Calculated properties

Compound & Symmetry & Method & Remark & Result & experimental value \\
\hline
α-SnTe & - & r²SCAN+rVV10 & - & calculated density 6.40 g/cm^3; decomposition energy ΔE_d (compound minus competing phases) -40 meV/atom; cohesion energy 3.27 eV per atom & SnTe (Fm-3m): density = 6.5 g/cm³, cohesive energy = 568 kJ/mol, or 2.94 eV per atom (heats of formation) \\
Hg2P2O7·2H2O & P-1, triclinic & r²SCAN+rVV10 & - & magnetization M 0.00 μB/atom & - \\
LaPu2O6 & P-3m1, trigonal & r²SCAN & the magnetic order is undecided & largest site-resolved magnetic moment 3.24 μ_B; magnetisation μ_0M 0.67 T; spin polarization ratio at the Fermi energy (absolute value) 100 %; lowest energy among non-FM spin configurations, referenced to FM 2 meV per magnetic atom & - \\
CdSb2(100) surface & I4122, tetragonal & r²SCAN & - & specific surface energy 0.40 J/m^2 & - \\
YSb3Te6 & P21/m & HSE06, with r²SCAN's spin-orbit correction & - & calculated absorber band gap in the cell 0.55 eV & - \\
MgHgCd2S4 & I-42m, tetragonal & r²SCAN & - & cell volume per atom 24.7 A^3/atom & - \\
AgMgF3 & R-3c & HSE & - & calculated E_gap 4.28 eV & - \\
MgZrO3 & R3c, rhombohedral & r²SCAN0 & - & calculated smallest direct gap 7.70 eV; bandgap calculated with spin–orbit coupling (SOC) 7.67 eV; calculated density 4.80 g/cm^3; decomposition energy ΔE_d (compound minus competing phases) 53 meV/atom & - \\